Simulation summary

HISS predicts that an iron interstitial in m-hafnium oxide (total magnetization (μB): 2 for q = 0, 1 for q = -1) (remark: such values missed their lab check) has a Franck-Condon photoionization energy for electron release from charge -1 of 1.42 eV.